According to r²SCAN+rVV10, strontium hydroxide fluoride in Cm has a mass per unit volume of 4.19 g/cm^3, a ΔE vs. competing phases of 54 meV atom⁻¹ and an energy of cohesion of 4.82 eV/atom.

According to r²SCAN+U, K2FeIO6 in P-31c has a mass per unit volume of 4.05 g/cm^3 and a ΔE vs. competing phases of 7 meV atom⁻¹.

At the r2SCAN level, Heusler Co₂FeSn shows a calculated Eg of 0.00 eV.

According to HSE06, CdPt₃O₆ in Cmmm has a mean atomic volume of 11.6 A^3/atom.

At the r²SCAN+rVV10 level, CsLiO in P2₁/m shows a magnetic moment of 0.00 μB/atom.

At the r²SCAN+rVV10 level, Tl₃ZnBr₅ in Pnma (spin-unpolarized) shows a formation enthalpy of -0.98 eV/atom.

According to r²SCAN+rVV10, caesium arsenide in Im3̄ has a mass per unit volume of 2.75 g/cm^3, a ΔE vs. competing phases of 216 meV atom⁻¹, an energy of cohesion of 1.60 eV/atom and a DOS at the Fermi level of 0.52 per eV per atom.

At the r²SCAN+rVV10 level, CsAl₂Cl₇ in C2 shows a magnetic moment of 0.00 μB/atom.

At the r2SCAN level, Ag₂ScInS₄ in R3̄m shows a formation enthalpy of -0.97 eV/atom.

At the r2SCAN level, YAgSn in P6₃mc shows a calculated Eg of 0.00 eV.

At the r²SCAN+rVV10 level, NaTbSe₂ in R3̄m shows a mean atomic volume of 25.2 A^3/atom.

According to r2SCAN, YMnZn in P-62m has a mean atomic volume of 20.6 A^3/atom.

According to HSE06, Ac₂Mg₃N₄ in P3̄m1 has a calculated Eg of 1.82 eV.

According to PBE, EuAu₂ in Imma has a mass per unit volume of 12.55 g/cm^3, a ΔE vs. competing phases of -91 meV atom⁻¹, an energy of cohesion of 3.45 eV/atom and a DOS at the Fermi level of 0.52 per eV per atom.

According to PBE0, Na(ClO₄)He₄ in Amm2 has a formation enthalpy of -0.31 eV/atom.

At the HSE06 level, TlHf₂TaO₈ in P1 shows a calculated Eg of 4.22 eV.